First-principles data

* perovskite SrZrO3 with 1 Bi for Sr and 1 K for Sr in 8 formula units, lowest arrangement found, stress-free, space group P1, pseudocubic axes a ≤ b ≤ c, single domain at 0 K and fixed strain: r2SCAN+rVV10 with PBEsol's Born charges and ε∞ (remark: not checked against measurements; functionals give different space groups; the cell is polar, so this may be a frozen ferroelectric's response) permittivity between fields of ±1 MV/cm (along b) 41.4, polarization induced by 1 MV/cm (along b, in the stiffer sense) 3.45 μC/cm², energy density stored at 1 MV/cm (along b, in the stiffer sense) 1.71 J/cm³, polarization induced by 1 MV/cm (along b, in the softer sense) 3.70 μC/cm², energy density stored at 1 MV/cm (along b, in the softer sense) 1.88 J/cm³
* PbTiO3 perovskite, (111) film, ε_biax = +2%, Cm, pseudocubic axes ordered a ≤ b ≤ c, single domain, T = 0 K, constant strain: DFT (PBEsol) (remark: the same calculation in r2SCAN+rVV10 missed its lab check; the cell is polar, so this may be a frozen ferroelectric's response) permittivity between fields of ±1 MV/cm (normal to the film) 143, polarization induced by 1 MV/cm (normal to the film, in the stiffer sense) 11.84 μC/cm², energy density stored at 1 MV/cm (normal to the film, in the stiffer sense) 5.78 J/cm³